1. NbFeAl (#74): DFT-r2SCAN product of resistivity and electron mean free path along the least favourable axis 30.4 ×10⁻¹⁶ Ω m²
2. NbPdCu₄ (#216): DFT-r2SCAN (remark: metallic, and in good metals electrons carry most of the heat) κ_e (Wiedemann–Franz, 300 K) 15 W/m-K, Pugh's ductility index (B/G) 2.22, longitudinal speed of sound 5.60 km s⁻¹, shear wave velocity 2.97 km s⁻¹, Debye-averaged speed of sound 3.32 km s⁻¹, Debye temperature 421 K, minimum lattice thermal conductivity κ_min 1.2 W/m-K